formula & symmetry & functional & result \\
\hline
SrTiF5 & P21/c & r2SCAN+U & DOS effective mass m$_d$* of the conduction band 29 m₀; effective density of states in the conduction band at 300 K 4e+21 cm⁻³; energy offset of the next same-spin conduction band 0.00 eV; hole DOS mass m$_{dh}$ 29 m₀; valence-band effective DOS at 300 K 4e+21 cm⁻³; spacing between the uppermost valence band and the next one of like spin 0.00 eV \\
La$_2$Rh$_3$InGe$_4$ & P$\bar{4}$m2 & r²SCAN & absorptive part of the interband relative permittivity at 0.5 eV 55; absorptive part of the interband relative permittivity at 0.75 eV 38; absorptive part of the interband relative permittivity at 1 eV 27; absorptive part of the interband relative permittivity at 1.25 eV 23; absorptive part of the interband relative permittivity at 1.5 eV 17; absorptive part of the interband relative permittivity at 2 eV 12 \\
Tl$_2$PbGeCl$_6$ & C2/m & r2SCAN+rVV10 & Ge–Cl nearest-neighbor distance 2.63 Å; Pb–Cl nearest-neighbor distance 2.84 Å; Tl–Cl nearest-neighbor distance 3.20 Å \\
La$_2$CuZn$_2$ & C2/m & r²SCAN & ħω_p 2.80 eV; Fermi velocity v$_F$ (rms) 3.09 ×10⁵ m/s; electrical resistivity times electron MFP 20.6 ×10⁻¹⁶ Ω m²; lowest Drude plasma frequency 2.48 eV; Drude plasma energy (maximum over directions) 3.01 eV; ρλ product along the best axis 17.5 ×10⁻¹⁶ Ω m² \\